Q: What does ωB97X-D3(BJ) give for the RuClF₄ + HCl → RuCl₂F₃ + HF TS (protolysis, gas phase) (quartet surface)?
A: The Ru-F distance (breaking bond) is 1.99 Å, the Ru-F Mayer bond order (breaking bond) is 0.54, the H-Cl distance (breaking bond) is 1.46 Å, the H-Cl Mayer bond order (breaking bond) is 0.61, the Ru-Cl distance (forming bond) is 2.46 Å and the Ru-Cl Mayer bond order (forming bond) is 0.62.